[RPBE on rescaled r²SCAN geometries] RhAl (Pm-3m), O trapped at a vacancy of Al (remark: not checked against measurements): log10 of the vacancy-to-host-atom ratio at which half of the oxygen is trapped at 100 °C = -3.8, log10 of the vacancy-to-host-atom ratio at which half of the oxygen is trapped at 400 °C = -2.6, log10 of the vacancy-to-host-atom ratio at which half of the oxygen is trapped at 800 °C = -2.1